compound & space group & case & method & mean outward NN displacement Δr around the defect [angstrom] & maximum atomic displacement in the host lattice [angstrom] \\
\hline
Hf3ZrC2N2 & R3m & neutral Hf vacancy (site 3 of 3), 32-atom cell & r²SCAN & 0.108 & 0.125 \\